| Crystal | System | Functional | Remark | Cant angle of the chains from the surface normal [degrees] |
|---|---|---|---|---|
| Cu(111) (clean surface) | ordered monolayer of the thiol C12H23F3S (R-SH → RS* + ½ H2, R = 12,12,12-trifluorododecyl), 3.64 molecules per nm², 1 per cell | rev-vdW-DF2 | this kind of calculation missed its lab check; without the metal adatoms that real thiolates bind; such tilts were far too large | 52 |